Calculated properties

optB88-vdW//rev-vdW-DF2 gives the step from cyclo[C(C(C)(CH₂))CCHC(CH₃)(O)CHCH]* and O* (initial state) to cyclo[C(C(C)(CH₂))CCC(CH₃)(O)CHCH]* and OH* (final state) on the Ru(101̄1) facet (remark: not checked against measurements) a reaction energy for separately adsorbed reactants and products of 0.49 eV.

optB88-vdW//r2SCAN+rVV10 predicts that the reaction [C2H5O]* + MoCl5 → Cl* + [C2H5O]MoCl4 at a full inhibitor layer of ethanol (bound by EtOH + OH* → C2H5O* + H2O; 5.9 per nm²), less one molecule per cell, on a-HfO₂ (6.7 OH/nm²) (1.19 nm² cell) (remark: not checked against measurements; one patch of a glass that a learned potential made; the separated products may be too high) has an overall reaction energy, separated reactants to separated products of -0.80 eV.

RPBE//rev-vdW-DF2 gives the reaction Co(acac)* → Co* + acac* on Co(0001) (acac: acetylacetonate) (remark: this method puts whole depositions too far uphill) a reaction energy for separately adsorbed reactants and products of 0.09 eV.

HSE06-D3(BJ)//r2SCAN+rVV10 predicts that the reaction Sc (adatom) + In (top layer) → Sc (top layer) + In (adatom) (an adatom's exchange into the top layer) on InN(101̄0) clean surface (1.61 nm² cell) (remark: not checked against measurements; its electronic state is in doubt) has a reaction energy of -1.80 eV.

r2SCAN+rVV10 predicts that the reaction Si-C + H2 → Si-H + H-C of one molecule with one Si-C bond in hydrogenated amorphous silicon carbide (SiC:H) with 42% H (modelled as Si40C44H60) (at one 2.1 Å bond picked for a low product, with the attacked Si bonded to 4 C, and the leaving C to 4 Si at angles of 98°, 109° and 128° to the bond) (remark: this method missed its lab check on reaction energies; the glass is a bond-switching model) has an E(product) − E(empty glass) − E(free molecule) of -0.84 eV.

RPBE//r2SCAN+rVV10 predicts that the reaction TiCl3* → TiCl2* + Cl* (further dissociation; following TiCl4 → TiCl3* + Cl*; the grafted Ti is bonded to three Mo of the surface) on uncovered Mo(110) surface (1.12 nm² cell) (remark: not checked against measurements) has a reaction energy of -0.01 eV and a reaction energy to the product, at the best site found of -0.23 eV.

RPBE//rev-vdW-DF2 gives the reaction CO* → C* + O* on Ru/Si-terminated CsCl-type RuSi(110) (remark: not checked against measurements) a reaction energy for separately adsorbed reactants and products of 1.68 eV.

r2SCAN+rVV10//rev-vdW-DF2 predicts that surface decomposition of AlH₂Br* to AlH₂* + Br* on the Al termination of Al₃Ti(110) (remark: this method puts whole depositions too far uphill) has a reaction energy for separately adsorbed reactants and products of 0.30 eV.

rev-vdW-DF2 gives the reaction Mo(NH3)F5* → MoF5* + NH3* on Mo/N-terminated β-Mo2N(001) (remark: this method puts whole depositions too far uphill; the program warned about an electronic state) a reaction energy for separately adsorbed reactants and products of -1.49 eV.

r2SCAN+rVV10 gives the reaction C2H3O2* + NH3 → AcOH + NH2* at a full inhibitor layer of acetic acid (bound by AcOH + OH* → C2H3O2* + H2O; 3.4 per nm²) on a-SiO₂ (4.1 OH/nm²) (1.45 nm² cell) (remark: this method missed its lab check on layers' densities and losses; one patch of a glass that a learned potential made; the slab has a lower form) a final-state energy with products adsorbed, relative to reactants at infinite separation of -0.11 eV, an overall reaction energy, separated reactants to separated products of 0.49 eV and a desorption energy of the gaseous by-product of 0.61 eV.

r2SCAN+rVV10 gives the reaction Si-O + HF → Si-F + H-O of one molecule with one Si-O bond in amorphous SiO₂ containing one OH for every six silicon atoms (simulated as Si₃₆O₇₅H₆) (at one 1.62 Å bond picked as typical, with the attacked Si bonded to 4 O, and the leaving O to 2 Si at an angle of 131° to the bond) (remark: this method missed its lab check on reaction energies; the glass is a bond-switching model; the attacked bond doesn't fully break) an E(product) − E(empty glass) − E(free molecule) of 0.13 eV.

r2SCAN+rVV10//rev-vdW-DF2 predicts that the reaction BH2N(C(CH3)(NCH3))(CH3)* → Me-amd* + BH2* on Rh(111) (Me-amd: N,N'-dimethylacetamidinate) (remark: not checked against measurements; the slab's lower magnetic state isn't used) has a reaction energy for separately adsorbed reactants and products of 0.41 eV.

HSE06-D3(BJ)//r2SCAN+rVV10 predicts that the reaction O-H* + Ru(tmm)(CO)3 → O-Ru(CO)3(tmm·H)* (Ru(tmm)(CO)3 = tricarbonyl(trimethylenemethane)ruthenium) at a full inhibitor layer of butanethiol (bound by BuSH + OH* → C4H9S* + H2O; 5.2 per nm²), less one molecule per cell, on a-InGaZnO₄ (6.9 OH/nm²) (1.16 nm² cell) (remark: not checked against measurements; one patch of a glass that a learned potential made; the slab has a lower form) has a final-state energy with products adsorbed, relative to reactants at infinite separation of 2.20 eV.

r2SCAN+rVV10 gives the etch step *WI3 + *I → WI4(g) (the W is an adatom, and takes I from the terrace) on W(110) with a terrace I coverage of 3.5 nm⁻² (1.13 nm² cell) (remark: not checked against measurements; other bonds change too) an energy change of the surface reaction up to the adsorbed products, without desorption of 0.33 eV.

rev-vdW-DF2 predicts that the reaction TaH3(Cp)* → TaH2(Cp)* + H* on Si-terminated TaSi2(10-12) (remark: this method puts whole depositions too far uphill; the surface itself rearranges) has a reaction energy for separately adsorbed reactants and products of -0.61 eV.

optB88-vdW//r2SCAN+rVV10 predicts that the reaction O-H* + Hf(OiPr)4 → O-Hf(OiPr)3* + iPrOH (Hf(OiPr)4 = tetraisopropoxohafnium) on β-Si₃N₄(0001) surface terminated with 6.0 OH nm⁻² and 6.0 NH nm⁻² (1.50 nm² cell) (remark: not checked against measurements; the slab has a lower form) has a final-state energy with products adsorbed, relative to reactants at infinite separation of -1.88 eV, an overall reaction energy, separated reactants to separated products of -0.95 eV and a desorption energy of the gaseous by-product of 0.93 eV.

r2SCAN+rVV10//rev-vdW-DF2 predicts that the bond-breaking step that turns adsorbed CO₂ into adsorbed CO plus oxygen adatom on Al/Rh-terminated RhAl(110) (remark: not checked against measurements) has a reaction energy for separately adsorbed reactants and products of -1.37 eV.

RPBE//rev-vdW-DF2 gives the reaction Al(CH3CH(CH2)CH3)2(acac)* → Al(CH3CH(CH2)CH3)2* + acac* on Al-terminated RuAl(100) (acac: acetylacetonate) (remark: this method puts whole depositions too far uphill) a reaction energy for separately adsorbed reactants and products of 1.34 eV.

ωB97M-V//r2SCAN+rVV10 with a CCSD(T) cluster correction predicts that the etch step (*Si)SiCl3 → *SiCl + SiCl2(g) (SiCl2 leaving; once the site has reacted with 2 HCl) on (2×1) Si(100) with H on every dimer atom, one each (1.18 nm² cell) (remark: not checked against measurements) has an energy change of the surface reaction up to the adsorbed products, without desorption of 1.52 eV.

r2SCAN+rVV10 gives the reaction MoCl5 → MoCl5* (between the inhibitors) at a full inhibitor layer of aniline (bound by aniline + OH* → C6H6N* + H2O; 3.6 per nm²) on w-CoO(0001) with a bridging OH density of 5.7 × 10¹⁴ cm⁻² (Co native oxide model) (1.40 nm² cell) (remark: not checked against measurements) a final-state energy with products adsorbed, relative to reactants at infinite separation of -2.76 eV.

optB88-vdW//rev-vdW-DF2 predicts that the decomposition of the HF adsorbate to F and H adatoms on mixed Al/Ni-terminated NiAl(110) (remark: not checked against measurements) has a reaction energy for separately adsorbed reactants and products of -1.14 eV.

r2SCAN+rVV10 predicts that the reaction Hf(NMe2)4 → Hf(NMe2)3* + NMe2* (with further changes of bonds; Hf(NMe2)4 = tetrakis(dimethylamido)hafnium) on hydroxylated (0001) surface of wurtzite ZnO with 5.6 bridging OH groups per nm² (1.08 nm² cell) (remark: not checked against measurements; other bonds change too; the polar slab has an unscreened field) has a ΔE_r for forming the adsorbed products from the non-interacting reactants, with the surface annealed of -4.18 eV.

r2SCAN+rVV10 predicts that the reaction Si-N + H2O → Si-OH + H-N of one molecule with one Si-N bond in Si₄O₅N₂ (amorphous) (mean over 3 typical bonds) (remark: this method missed its lab check on reaction energies; a learned potential made the glass; at some sites the attacked bond doesn't fully break) has an E(product) − E(empty glass) − E(free molecule) of 0.45 eV.

rev-vdW-DF2 gives the reaction Hf(NH)Br2* → HfNBr2* + H* on Hf/N-terminated HfN(100) (remark: this method puts whole depositions too far uphill; the program warned about an electronic state) a reaction energy for separately adsorbed reactants and products of 0.05 eV.